## Ba2S3Sr [P-3m1], (10-10) surface plane, 15.2 Å slab
r2SCAN results
ionization potential (IP): 3.79 eV

## Pd7Te [Fm-3m], neutral Pd vacancy (next to 12 Pd), 32-atom cell
r2SCAN results
density of electronic states g(E) within roughly 0.4 eV on either side of the Fermi level: 1.183 states/eV per atom